{"formula": "C2H8Cl2CuN4", "sg": "C2/c", "case": "(001)-oriented surface, terminated by H (out of H3N), with a half layer of H, a half layer of C2H4, a half layer of H, CN, Cl, H2N (out of H3N) and HN beneath, from the bulk band edges", "xc": "HSE06", "E_vac − E_CBM [eV]": 3.41}
{"formula": "calcium pyroniobate", "sg": "Cmc2_1", "case": "(110)-oriented surface, CaO-terminated, with O beneath, from the bulk band edges", "xc": "r2SCAN", "E_vac − E_CBM [eV]": 2.88}
{"formula": "ordered Ga1.75Al0.25O3", "sg": "P-1", "case": "(010)-oriented surface, O-terminated, with Ga, O and Ga beneath, from the bulk band edges", "xc": "HSE06", "E_vac − E_CBM [eV]": 4.28}
{"formula": "Al2InN3", "sg": "Cmc2_1", "case": "(110)-oriented surface, InAlN-terminated, with N beneath, from the bulk band edges", "xc": "r2SCAN", "E_vac − E_CBM [eV]": 3.09}
{"formula": "In7S10", "sg": "R32", "case": "(11-20)-oriented surface, S-terminated, with 2 S beneath, from the bulk band edges", "xc": "HSE06", "E_vac − E_CBM [eV]": 4.13}
{"formula": "CdZr4(PO4)6", "sg": "R-3", "case": "(0001) surface, ending in Zr over 3 O, from the bulk band edges", "xc": "HSE06", "E_vac − E_CBM [eV]": 2.60}
{"formula": "GeB3", "sg": "Imma", "case": "(010)-oriented surface, terminated by a half layer of Ge, with Ge beneath, from the bulk band edges", "xc": "HSE06", "E_vac − E_CBM [eV]": 3.36}
{"formula": "CuSCN", "sg": "P63mc", "case": "(11-20) surface, ending in CuSCN over CuSCN, from the bulk band edges", "xc": "HSE06", "E_vac − E_CBM [eV]": 2.34}
{"formula": "double perovskite NbTmBa2O6", "case": "(100)-oriented surface, TmNbO4-terminated, with O beneath, from the bulk band edges", "xc": "HSE06", "remark": "4f levels left out", "E_vac − E_CBM [eV]": 1.85}
{"formula": "SnBaS3", "sg": "Pnma", "case": "(001)-oriented surface, terminated by a half layer of S, with Sn, S, Ba, S, S, Ba, S, Sn and 2 S beneath, from the bulk band edges", "xc": "HSE06", "E_vac − E_CBM [eV]": 4.91}
{"formula": "γ-tantalum oxide nitride", "case": "(100)-oriented surface, N-terminated, with Ta beneath, from the bulk band edges", "xc": "r2SCAN", "E_vac − E_CBM [eV]": 4.42}
{"formula": "SnGeO3", "sg": "P2_1/c", "case": "(210)-oriented surface, terminated by 2 O, with Sn2Ge2 beneath, from the bulk band edges", "xc": "r2SCAN+rVV10", "E_vac − E_CBM [eV]": 3.47}